Q: What does DD-RSH-CAM give for Nb_Mg in magnesium zinc selenide MgZnSe2 (P-4m2) (alloy with an ordered atomic arrangement)?
A: The zero-phonon line for electron capture in charge state +2 is 2.75 eV, the Franck-Condon shift d_FC for capture of an electron by a center of charge +2 is 0.43 eV, the mean phonon energy ħω for electron capture at q = +2 is 28 meV, the lower bound to the Huang-Rhys S factor for electron capture at a centre in charge state +2 is 15.3, the classical barrier for electron capture by multiphonon emission at a center of charge +2 is 3.11 eV and the PL band maximum ħω_max for radiative capture of a CBM electron in charge state +2 is 2.32 eV.

Task: estimate the r2SCAN with HSE06 band edges result for Na on Ga's site in luzonite Ga3AlAs4 (P-43m) (an ordered alloy).
Answer: zero-phonon line for electron capture in charge state -1 1.01 eV, Franck-Condon shift d_FC for capture of an electron by a center of charge -1 0.21 eV, mean phonon energy ħω for electron capture at q = -1 21 meV, lower bound to the Huang-Rhys S factor for electron capture at a centre in charge state -1 9.8, classical barrier for electron capture by multiphonon emission at a center of charge -1 0.78 eV and full width at half maximum of the emission band at room temperature for electron capture at charge -1 0.25 eV

Task: estimate the DFT-HSE06 result for P on O's site in MgAl2O4 spinel (Fd-3m) (remark: not checked against measurements).
Answer: ZPL energy for hole capture by the -1 charge state 3.95 eV, d_FC (hole capture, initial charge state -1) 1.19 eV, average phonon energy for hole capture in charge state -1 77 meV, lower bound on the HR factor for hole capture at charge -1 15.3, classical energy barrier for hole capture by multiphonon emission at charge -1 1.61 eV and peak photon energy emitted if hole capture by the -1 charge state is radiative 2.76 eV

Task: estimate the DFT-HSE06 result for Rh on Al's site in InAl3P4 (P-43m) (an ordered alloy).
Answer: ZPL energy for hole capture by the -1 charge state 1.49 eV, d_FC (hole capture, initial charge state -1) 0.21 eV, average phonon energy for hole capture in charge state -1 37 meV, lower bound on the HR factor for hole capture at charge -1 5.7, classical energy barrier for hole capture by multiphonon emission at charge -1 1.98 eV and peak photon energy emitted if hole capture by the -1 charge state is radiative 1.28 eV

Q: What does DD-RSH-CAM give for Ce on Ge's site in Ge-I (remark: an unsure finite-size correction; a charge may not be stable; not converged with the cell's size; this method missed its lab check on levels)?
A: The zero-phonon line for electron capture in charge state 0 is 0.50 eV, the Franck-Condon shift d_FC for capture of an electron by a center of charge 0 is 0.25 eV, the mean phonon energy ħω for electron capture at q = 0 is 15 meV, the lower bound to the Huang-Rhys S factor for electron capture at a centre in charge state 0 is 16.2 and the classical barrier for electron capture by multiphonon emission at a center of charge 0 is 0.06 eV.